First-principles data

Task: estimate the HSE06 result for SrCaAuN (strontium calcium gold nitride) (Cmcm, No. 63).
Answer: calculated E_gap 0.0 eV